Simulation summary

Task: estimate the GGA-PBE result for a neutral N vacancy in GaAlNAs [R3m] (28-atom cell).
Answer: mean density of states in a window of roughly ±0.4 eV centred on E_F 0.149 states/eV per atom

Q: What does rVV10 give for a neutral As vacancy (5-fold site) in Zr2As3Se [P4mm] (24-atom cell)?
A: The mean density of states in a window of roughly ±0.4 eV centred on E_F is 0.338 states/eV per atom.

Task: estimate the GGA-PBEsol result for Ti3Hf2C2N3 [R3m, rhombohedral].
Answer: mean density of states in a window of roughly ±0.4 eV centred on E_F 0.304 states/eV per atom

Task: estimate the LDA result for an Au_Cu center (site 3 of 3) in Pd3Cu3In2 [Pmm2, orthorhombic] (16.7% Au-doped).
Answer: mean density of states in a window of roughly ±0.4 eV centred on E_F 0.324 states/eV per atom

Q: What does LDA give for a neutral v_C center in Ge3Si2C [P3m1, trigonal] (supercell size: 24 atoms)?
A: The mean density of states in a window of roughly ±0.4 eV centred on E_F is 0.214 states/eV per atom.

Q: What does GGA-PBE give for Ru2CoPtSi8 [P2/m, monoclinic]?
A: The mean density of states in a window of roughly ±0.4 eV centred on E_F is 0.431 states/eV per atom.

Q: What does MS2 give for TaSiC2 [P63mc]?
A: The mean density of states in a window of roughly ±0.4 eV centred on E_F is 0.347 states/eV per atom.

Q: What does GGA-PBE give for a Sb_Ge center (site 2 of 4) in Si8CGe7 [Amm2, orthorhombic] (7.14% Sb-doped)?
A: The mean density of states in a window of roughly ±0.4 eV centred on E_F is 0.072 states/eV per atom.

Task: estimate the GGA-PBEsol result for GaTi [R-3m, rhombohedral].
Answer: mean density of states in a window of roughly ±0.4 eV centred on E_F 1.164 states/eV per atom

Q: What does GGA-PBE give for a neutral Ru-on-Ir antisite (site 1 of 2) in TiRuIr2O8 [Pmmm] (24-atom cell)?
A: The mean density of states in a window of roughly ±0.4 eV centred on E_F is 0.523 states/eV per atom.

Task: estimate the LDA result for L12 AlFe3 [Pm-3m, cubic].
Answer: mean density of states in a window of roughly ±0.4 eV centred on E_F 0.641 states/eV per atom, spin polarization near the Fermi level -43.32 % and maximum spin magnetic moment on a single atom 2.347 Bohr magnetons
Experimentally, AlFe3 (ordered bcc, Fm-3m) has an ordered moment of 2.14 μB (for Fe, Fe site with eight Fe neighbours).

Q: What does LDA give for a neutral Si_C center (next to 3 Nb and 1 Si) in NbSiC2 [R3m, rhombohedral] (supercell size: 28 atoms)?
A: The mean density of states in a window of roughly ±0.4 eV centred on E_F is 0.386 states/eV per atom.

Q: What does GGA-PBEsol give for a Se_S center in pyrite-type NiS2 [Pa-3, cubic] (12.5% Se-doped)?
A: The mean density of states in a window of roughly ±0.4 eV centred on E_F is 0.707 states/eV per atom.

Q: What does GGA-PBE give for a neutral Ga_Sb center (site 1 of 2) in Ga3AsSb2 [P3m1, trigonal] (supercell size: 24 atoms)?
A: The mean density of states in a window of roughly ±0.4 eV centred on E_F is 0.200 states/eV per atom.

Task: estimate the RPBE result for NbAl12 [Im-3, cubic].
Answer: mean density of states in a window of roughly ±0.4 eV centred on E_F 0.463 states/eV per atom

Task: estimate the GGA-PBE result for a Nb_Zr center (site 1 of 2) in Mg3Zr3Tl2 [Amm2, orthorhombic] (8.33% Nb-doped).
Answer: mean density of states in a window of roughly ±0.4 eV centred on E_F 0.675 states/eV per atom

Task: estimate the rev-vdW-DF2 result for TaNbW2Se8 [Pmm2, orthorhombic].
Answer: mean density of states in a window of roughly ±0.4 eV centred on E_F 0.385 states/eV per atom

Task: estimate the LDA result for a B_C center in Zr2AlC MAX phase (site fraction 1/8).
Answer: mean density of states in a window of roughly ±0.4 eV centred on E_F 0.449 states/eV per atom

Q: What does optB88-vdW give for a neutral W_Te center in NbWS2Te2 [P-6m2, hexagonal] (supercell size: 24 atoms)?
A: The mean density of states in a window of roughly ±0.4 eV centred on E_F is 0.340 states/eV per atom.

Q: What does r2SCAN+rVV10 give for an Ag_Sr center in Sr2Sc2CAs2 [P-6m2, hexagonal] (site fraction 1/8)?
A: The mean density of states in a window of roughly ±0.4 eV centred on E_F is 0.271 states/eV per atom.

Q: What does LDA give for SnSiGe2 [Pm, monoclinic]?
A: The mean density of states in a window of roughly ±0.4 eV centred on E_F is 0.064 states/eV per atom.

Q: What does WC give for a Cl_N center in rock-salt TiN (site fraction 1/16)?
A: The mean density of states in a window of roughly ±0.4 eV centred on E_F is 0.416 states/eV per atom.

Task: estimate the GGA-PBE result for Ti2HfCN2 [I4/mmm].
Answer: mean density of states in a window of roughly ±0.4 eV centred on E_F 0.374 states/eV per atom

Q: What does revTPSS give for Hf4CN3 [Pm-3m, cubic]?
A: The mean density of states in a window of roughly ±0.4 eV centred on E_F is 0.277 states/eV per atom.

Q: What does PBE+D3(BJ) give for N substituting for Ge in Si4GeC3 [P-43m] (1 in 4)?
A: The mean density of states in a window of roughly ±0.4 eV centred on E_F is 0.050 states/eV per atom.

Task: estimate the WC result for N substituting for O (site 2 of 2) in Sr2Co2O5 [P4/mmm] (5% N).
Answer: mean density of states in a window of roughly ±0.4 eV centred on E_F 0.559 states/eV per atom, spin polarization near the Fermi level -70.81 %, cell spin magnetic moment 21.31 Bohr magnetons and maximum spin magnetic moment on a single atom 2.230 Bohr magnetons

Task: estimate the PBE+D3(BJ) result for a neutral Ti_Nb center in NbTiS4 [P-6m2, hexagonal] (supercell size: 24 atoms).
Answer: mean density of states in a window of roughly ±0.4 eV centred on E_F 0.512 states/eV per atom

Q: What does PW91 give for α′-CoFe (remark: doubtful)?
A: The mean density of states in a window of roughly ±0.4 eV centred on E_F is 0.693 states/eV per atom and the spin polarization near the Fermi level is -54.83 %.

Task: estimate the LAK result for Mg5In [P-62m, hexagonal].
Answer: mean density of states in a window of roughly ±0.4 eV centred on E_F 0.360 states/eV per atom

Task: estimate the LDA result for isoferroplatinum (Pt3Fe) (remark: doubtful).
Answer: mean density of states in a window of roughly ±0.4 eV centred on E_F 1.106 states/eV per atom and spin polarization near the Fermi level -35.03 %

Task: estimate the GGA-PBEsol result for a neutral Zn_Cu center in CuZnS2 [P-4m2, tetragonal] (supercell size: 32 atoms).
Answer: mean density of states in a window of roughly ±0.4 eV centred on E_F 0.506 states/eV per atom

Task: estimate the optB88-vdW result for a P_Se center in TaSe2 [P63/mmc, hexagonal] (site fraction 1/16).
Answer: mean density of states in a window of roughly ±0.4 eV centred on E_F 0.655 states/eV per atom